Calculated properties

Calculations on silver at the gold position (2-fold site) in Au$_{2}$P$_{3}$ (gold phosphide) (space group C2/m) (substitution level 1/12) with revPBE+D3(BJ) (remark: doubtful: it includes the strain energy of another functional's geometry) yield a ΔE$_{sub}$ of 0.29 eV. Calculations on ZrSnS$_{4}$ (zirconium tin sulfide) (space group P2/m) with PBE+D3(BJ) (remark: doubtful) yield a VRH shear modulus G of 21.47 GPa, a Young's modulus (Voigt–Reuss–Hill average) of 53.70 GPa and a ν (Hill average) of 0.251. With PBEsol, we obtain for a (110)-oriented zinc-blende InP surface (space group F$\bar{4}$3m) (8.3-Å-thick slab) a specific surface energy of 0.69 J/m². Experiment gives the (110) surface of InP (F-43m) a surface energy of 0.86 J/m² (single crystal, (110) face, indentation bend fracture). Calculations on the (110) surface plane of Mn$_{2}$CuAl intermetallic (space group Pmmm) (8.6-Å-thick slab) with PBEsol yield a specific surface energy of 1.86 J/m².